DFT results

## LiTiPt2 (I4/mmm)
r²SCAN results
spin polarisation of the current, negative for the minority spin: 0.00 %
lowest plasma frequency of any direction: 2.28 eV
highest plasma frequency of any direction: 7.35 eV
resistivity times mean free path: 13.9 10⁻¹⁶ Ω m²
resistivity times mean free path, along the best axis: 5.5 10⁻¹⁶ Ω m²
resistivity times mean free path, along the worst axis: 57.5 10⁻¹⁶ Ω m²